Simulation summary

formula & symmetry & system & functional & result & measured \\
\hline
Sb$_2$S$_5$ (antimony(V) sulfide) & Fdd2 & - & GGA-PBEsol & D$_{calc}$ 2.655 g/cm³; average nearest-neighbor distance 2.285 angstrom; unit cell dimension a 12.28 angstrom; b lattice parameter 28.61 angstrom; unit-cell parameter c 5.753 angstrom; mean first-shell distance at the S site 2.261 angstrom & Sb2S5 (amorphous): density = 4.12 g/cm³ \\
S2 Se3 Te1 Zr3 & P3m1 & - & rVV10 & D$_{calc}$ 5.011 g/cm³; average nearest-neighbor distance 2.686 angstrom; unit cell dimension a 3.802 angstrom; unit-cell parameter c 18.59 angstrom; average nearest-neighbor distance at the 6-coordinate Zr site 2.716 angstrom & - \\
KNa5H4F2 & Cmmm & - & r²SCAN & D$_{calc}$ 1.844 g/cm³; average nearest-neighbor distance 2.347 angstrom; unit cell dimension a 4.950 angstrom; b lattice parameter 14.45 angstrom; unit-cell parameter c 4.940 angstrom; K–neighbour distance averaged over the 6 closest atoms 2.506 angstrom & - \\
AgAu$_5$Sn$_2$ intermetallic & I4/mmm & - & r²SCAN & D$_{calc}$ 14.53 g/cm³; average nearest-neighbor distance 2.972 angstrom; unit cell dimension a 6.094 angstrom; unit-cell parameter c 8.189 angstrom; average nearest-neighbor distance at the 12-coordinate Sn site 2.997 angstrom & - \\
NaAlS$_2$ (sodium aluminum sulfide) & C2/c & - & HSE & D$_{calc}$ 2.088 g/cm³; average nearest-neighbor distance 2.396 angstrom; unit cell dimension a 8.394 angstrom; b lattice parameter 9.069 angstrom; unit-cell parameter c 5.930 angstrom; conventional unit cell angle β 126.5 degrees & - \\
B3 P2 Sb1 & P$\bar{4}$m2 & - & HSE & D$_{calc}$ 4.429 g/cm³; average nearest-neighbor distance 2.044 angstrom; unit cell dimension a 3.360 angstrom; unit-cell parameter c 14.36 angstrom; average nearest-neighbor distance at the 4-coordinate B site 2.066 angstrom & - \\
Mg4NbPN6 & Cm & - & r²SCAN & D$_{calc}$ 3.505 g/cm³; average nearest-neighbor distance 1.852 angstrom; unit cell dimension a 5.758 angstrom; b lattice parameter 9.843 angstrom; unit-cell parameter c 5.102 angstrom; conventional unit cell angle β 90.61 degrees & - \\
RuNiGaSi (ruthenium nickel gallium silicide) & Pmmm & - & r²SCAN & D$_{calc}$ 8.704 g/cm³; average nearest-neighbor distance 2.493 angstrom; unit cell dimension a 2.919 angstrom; b lattice parameter 4.042 angstrom; unit-cell parameter c 4.165 angstrom; average nearest-neighbor distance at the 8-coordinate Si site 2.518 angstrom & - \\
Mg1 Pb4 S1 Se4 & R3m & - & r²SCAN & D$_{calc}$ 5.715 g/cm³; average nearest-neighbor distance 2.764 angstrom; unit cell dimension a 4.227 angstrom; unit-cell parameter c 67.65 angstrom; average nearest-neighbor distance at the 4-coordinate Pb site 2.963 angstrom & - \\
Sc$_3$AuIn$_2$Al$_3$ intermetallic & P$\bar{6}$2m & - & r²SCAN & D$_{calc}$ 5.976 g/cm³; average nearest-neighbor distance 2.751 angstrom; unit cell dimension a 6.999 angstrom; unit-cell parameter c 4.207 angstrom; average nearest-neighbor distance at the 9-coordinate Au site 2.735 angstrom & - \\
Ba5 S1 Se3 Sr1 Te2 & Cm & - & r²SCAN & D$_{calc}$ 4.796 g/cm³; average nearest-neighbor distance 3.274 angstrom; unit cell dimension a 20.62 angstrom; b lattice parameter 4.727 angstrom; unit-cell parameter c 9.478 angstrom; conventional unit cell angle β 103.3 degrees & - \\
NaMg2InSeS3 & Cm & - & HSE & D$_{calc}$ 2.945 g/cm³; average nearest-neighbor distance 2.509 angstrom; unit cell dimension a 8.461 angstrom; b lattice parameter 8.564 angstrom; unit-cell parameter c 7.001 angstrom; conventional unit cell angle β 126.5 degrees & - \\
IrCu$_2$Ga intermetallic & P4/mmm & - & r²SCAN & D$_{calc}$ 12.62 g/cm³; average nearest-neighbor distance 2.571 angstrom; unit cell dimension a 3.636 angstrom; unit-cell parameter c 3.873 angstrom; average nearest-neighbor distance at the 12-coordinate Ir site 2.628 angstrom & - \\
BeCu2GeTeSe3 & P1 & - & r²SCAN & D$_{calc}$ 5.523 g/cm³; average nearest-neighbor distance 2.333 angstrom; unit cell dimension a 5.595 angstrom; b lattice parameter 5.632 angstrom; unit-cell parameter c 6.730 angstrom; Te–neighbour distance averaged over the 4 closest atoms 2.524 angstrom & - \\
La$_2$Ag$_3$In intermetallic & Cm & - & r²SCAN & D$_{calc}$ 7.828 g/cm³; average nearest-neighbor distance 2.956 angstrom; unit cell dimension a 10.91 angstrom; b lattice parameter 4.821 angstrom; unit-cell parameter c 7.506 angstrom; conventional unit cell angle β 129.7 degrees & - \\
As1 Ca2 Ge2 P1 Ru4 & Amm2 & - & r²SCAN & D$_{calc}$ 6.988 g/cm³; average nearest-neighbor distance 2.520 angstrom; unit cell dimension a 5.916 angstrom; b lattice parameter 5.910 angstrom; unit-cell parameter c 9.999 angstrom; As–neighbour distance averaged over the 5 closest atoms 2.464 angstrom & - \\
K$_2$ThSnS$_4$ (potassium thorium tin sulfide) & P2/m & - & r²SCAN & D$_{calc}$ 4.109 g/cm³; average nearest-neighbor distance 2.916 angstrom; unit cell dimension a 7.361 angstrom; b lattice parameter 4.219 angstrom; unit-cell parameter c 7.629 angstrom; conventional unit cell angle β 108.1 degrees & - \\
Sb1 Se1 Y2 & P4/mmm & - & r²SCAN & D$_{calc}$ 5.809 g/cm³; average nearest-neighbor distance 2.996 angstrom; unit cell dimension a 4.250 angstrom; unit-cell parameter c 5.992 angstrom; average nearest-neighbor distance at the 6-coordinate Y site 3.002 angstrom & - \\
Nb2 Se3 Te5 W2 & Pm & - & rVV10 & D$_{calc}$ 7.749 g/cm³; average nearest-neighbor distance 2.688 angstrom; unit cell dimension a 6.201 angstrom; b lattice parameter 3.577 angstrom; unit-cell parameter c 13.80 angstrom; conventional unit cell angle β 91.50 degrees & - \\
Cd4 O3 S1 & I$\bar{4}$2m & at a pressure of 12 GPa & r²SCAN & D$_{calc}$ 7.531 g/cm³; average nearest-neighbor distance 2.199 angstrom; average nearest-neighbor distance at the 3-coordinate Cd site 2.164 angstrom & - \\
TaW$_3$Ru$_2$ intermetallic & Cmm2 & - & r²SCAN & D$_{calc}$ 16.68 g/cm³; average nearest-neighbor distance 2.661 angstrom; unit cell dimension a 3.275 angstrom; b lattice parameter 4.378 angstrom; unit-cell parameter c 12.98 angstrom; mean first-shell distance at the Ru site 2.794 angstrom & - \\
Li2Al & Cmmm & - & r²SCAN & D$_{calc}$ 1.383 g/cm³; average nearest-neighbor distance 2.711 angstrom; unit cell dimension a 4.475 angstrom; b lattice parameter 9.482 angstrom; unit-cell parameter c 4.626 angstrom; average nearest-neighbor distance at the 12-coordinate Li site 2.910 angstrom & - \\
CdPtH$_6$ (cadmium platinum hydride) & R$\bar{3}$ & - & r²SCAN & D$_{calc}$ 6.933 g/cm³; average nearest-neighbor distance 1.685 angstrom; unit cell dimension a 4.628 angstrom; unit-cell parameter c 12.15 angstrom; average nearest-neighbor distance at the 6-coordinate Cd site 2.040 angstrom & - \\
LaHgSi (lanthanum mercury silicide) & I4$_1$md & - & r²SCAN & D$_{calc}$ 8.181 g/cm³; average nearest-neighbor distance 2.820 angstrom; unit cell dimension a 4.409 angstrom; unit-cell parameter c 15.35 angstrom; average nearest-neighbor distance at the 3-coordinate Hg site 2.552 angstrom & - \\